| compound | symmetry | method | result |
|---|---|---|---|
| Li<sub>2</sub>ZnO<sub>2</sub> | P-4m2 | r2SCAN | net moment 0.0 μB per atom |
| LiAsF<sub>6</sub> | R-3 | r²SCAN+U | theoretical least direct gap 6.73 eV |
| TlLuOS | P-3m1 | r²SCAN+rVV10 | density 8.65 g/cm³; energy above competing phases 35 meV/atom; cohesive energy 5.54 eV/atom |
| Li<sub>2</sub>CeN<sub>2</sub> | P-3m1 | r2SCAN | net moment 0.0 μB per atom |
| Bi<sub>2</sub>Te<sub>2</sub>BrCl | Pm | r²SCAN+D3 | density 6.37 g/cm³; energy above competing phases 2 meV/atom |
| Li<sub>3</sub>Fe<sub>6</sub>Ge<sub>4</sub> | P6/mmm | r2SCAN | energy of formation 0.0 eV per atom |
| Cr2O4(OH)·H2O | P1 | r2SCAN | density 2.90 g/cm³; cohesive energy 4.41 eV/atom |
| CsAsTeO6 | P312 | r2SCAN | volume 17 Å³ per atom |
| Sc2NiGa3 | P63/mmc | r2SCAN | density 6.17 g/cm³; energy above competing phases 80 meV/atom; cohesive energy 4.17 eV/atom; states at Fermi level 0.63 per eV per atom |
| Ca2Al2Se5 | P21 | HSE06 | theoretical least direct gap 3.39 eV |
| Hf<sub>2</sub>Zr<sub>2</sub>In | Cmmm | r2SCAN | density 9.80 g/cm³; energy above competing phases 3 meV/atom; cohesive energy 5.50 eV/atom; states at Fermi level 0.76 per eV per atom |
| MnZnAl | I4mm | r2SCAN | net moment 0.0 μB per atom |